DFT results

Mn2VAl3 in P4/mmm | PBEsol (remark: without LO-TO splitting) | highest optical phonon frequency at Γ 344 1/cm
GeSb2Se4 in R-3m, at 0.5 GPa | r2SCAN+rVV10 (remark: without LO-TO splitting) | highest optical phonon frequency at Γ 212 1/cm
VZrCrRu in No. 99, on the lattice of TaZrCrRu | MACE-MPA-0 (machine-learned potential) (remark: without LO-TO splitting) | highest optical phonon frequency at Γ 189 1/cm
CaAgRhH6 in No. 216, -0.75% uniaxial strain along [001] | r2SCAN (remark: without LO-TO splitting) | highest optical phonon frequency at Γ 1958 1/cm
SnO2 in No. 61, +0.5% biaxial strain in the (001) plane | PBEsol (remark: without LO-TO splitting) | highest optical phonon frequency at Γ 699 1/cm; vs lab value: unstrained SnO2 (rutile, P42/mnm): highest zone-centre phonon 776 cm⁻¹ (single crystal, B2g, Raman)
InGaPAs in No. 156, +1.6% biaxial strain in the (10-10) plane | GFN1-xTB (tight binding) (remark: without LO-TO splitting) | highest optical phonon frequency at Γ 363 1/cm
ZnAl3 in No. 187 | PBEsol (remark: without LO-TO splitting) | highest optical phonon frequency at Γ 284 1/cm
SrTiSb in No. 139, +1% biaxial strain in the (110) plane, other dimensions held | MACE-MPA-0 (machine-learned potential) (remark: without LO-TO splitting) | highest optical phonon frequency at Γ 163 1/cm
Ge5Si3 in No. 160, -1.2% uniaxial strain along [11-20] | HSE06 (remark: without LO-TO splitting) | highest optical phonon frequency at Γ 420 1/cm
SnHgS2 in No. 156, +1% uniaxial strain along [11-20] | HSE06 (remark: without LO-TO splitting) | highest optical phonon frequency at Γ 356 1/cm
V2Al in Cmcm, +1% biaxial strain in the (010) plane | r2SCAN (remark: without LO-TO splitting) | highest optical phonon frequency at Γ 390 1/cm
Nb3C2As in No. 194 | PBEsol (remark: without LO-TO splitting) | highest optical phonon frequency at Γ 578 1/cm
Li3Ga in Fm-3m, at 3 GPa | BEEF-vdW (remark: doubtful: the result may have an error that comes from the set-up or the analysis; without LO-TO splitting) | highest optical phonon frequency at Γ 485 1/cm
MgZnS2 in No. 122, +2% uniaxial strain along [110] | PBEsol (remark: without LO-TO splitting) | highest optical phonon frequency at Γ 346 1/cm
BaNiSn2 in No. 166, on the lattice of BaPdSn2 | r2SCAN (remark: without LO-TO splitting) | highest optical phonon frequency at Γ 141 1/cm
ScRhNiCd in F-43m | HISS (remark: without LO-TO splitting) | highest optical phonon frequency at Γ 228 1/cm
RhNi2Sn in No. 123 | MACE-MPA-0 (machine-learned potential) (remark: without LO-TO splitting) | highest optical phonon frequency at Γ 220 1/cm
NbTa2W3 in Amm2 | PET-MAD-S 1.6 (machine-learned potential) (remark: without LO-TO splitting) | highest optical phonon frequency at Γ 198 1/cm
Ag2InAlTe2Se2 in No. 1 | MACE-MPA-0 (machine-learned potential) (remark: without LO-TO splitting) | highest optical phonon frequency at Γ 306 1/cm
Ag2PS3 in No. 44, on the lattice of Ag2AsS3 | MACE-MPA-0 (machine-learned potential) (remark: without LO-TO splitting) | highest optical phonon frequency at Γ 419 1/cm
Mg3MoP4 in No. 31, -0.5% uniaxial strain along [100] | r2SCAN (remark: without LO-TO splitting) | highest optical phonon frequency at Γ 427 1/cm
YNbO4 in P2/c, +2.4% uniaxial strain along [100], other dimensions held | HSE06 (remark: without LO-TO splitting) | highest optical phonon frequency at Γ 807 1/cm; vs lab value: unstrained YNbO4 (M fergusonite (monoclinic), C2/c): highest zone-centre phonon 832 cm⁻¹ (Raman-active modes only, Raman spectroscopy)
In3AlP2Sb2 in No. 156, on the lattice of Ga3AlP2Sb2 | r2SCAN (remark: without LO-TO splitting) | highest optical phonon frequency at Γ 476 1/cm
MgTa2O6 in No. 12 | SevenNet-l3i5 (machine-learned potential) (remark: without LO-TO splitting) | highest optical phonon frequency at Γ 829 1/cm